DFT results

1. Ir1 La1 Si1 (P213): r2SCAN with spin-orbit coupling r2SCAN average energy separation of spin-split bands at the Fermi level 82 meV